In2GaAlO6 in Cm
functional: MACE-MPA-0 (machine-learned potential)
volume: 12.0 Å³/atom

Hf1 O4 Si1 in F-43m, no. 216
functional: GGA-PBE
calculated smallest direct gap: 4.783 eV

Cl1 Ge2 N1, sheet, biaxial strain ε_∥ = -1%
functional: HSE06@PBE
calculated band gap: 1.12 eV

wurtzite MgO in P63mc, -3% biaxial strain in the (11-20) plane
functional: GGA-PBEsol
lattice constant a: 3.258 Å
lattice constant c: 4.865 Å
density: 2.901 g/cm³
mean distance to the nearest neighbour: 1.960 Å
shortest distance from Mg to its first shell of neighbours: 1.960 Å
longest distance from Mg to its first shell of neighbours: 1.993 Å
expt.: unstrained MgO (periclase, cubic, Fm-3m): density 3.6 g/cm³